First-principles data

intermetallic Zr2TaCo2 in No. 71 / r²SCAN / elastic constant (C44): 34.8 GPa / elastic constant (C55): 34.2 GPa / elastic constant (C66): 48.8 GPa